DFT results

trigonal Li₇Au₂ in P-31m, trigonal / MACE-MPA-0 (machine-learned potential) / shear modulus (Hill average): 6.40 GPa / Young's modulus (Hill average): 17.85 GPa / elastic constant C11: 43.45 GPa / elastic constant C12: 22.76 GPa / elastic constant C13: 14.74 GPa / elastic constant C33: 61.67 GPa
Co6Cu2FeNi in Amm2 / PBEsol / net magnetic moment: 1.25 μB per atom
trigonal SnGeSi in P-3m1, trigonal / PBEsol / volume: 25.4 Å³ per atom
triclinic C₁₆H₁₁N₃ in P-1, triclinic / M08-SO / calculated smallest direct gap: 4.889 eV